Computed values

amorphous In-Zn oxide (In:Zn = 1:3), In atom (bonded to 5 O and 1 H; to 5 O without the defect; 1.89 Å from the defect) at an O vacancy holding one H (charge -1; as H on metal; the missing O was bonded to 2 In and 2 Zn; nearest metals Zn at 1.8 Å, In at 2.0 Å, In at 2.3 Å, Zn at 2.4 Å and Zn at 3.3 Å)
functional: r2SCAN
remark: not checked against measurements; a learned potential made the glass; it may ionize in a larger cell; metals trap two of the electrons, and in HSE06 such forms are almost never as stable as charge +1; without the cell's charged background, about 0.2 eV higher per unit of positive charge; with the core hole its sign may differ
initial-state contribution to the In 1s binding energy shift from the average over In atoms in the defect-free film: -0.04 eV
initial-state ΔBE(In 1s) vs. the same atom without the defect: 0.00 eV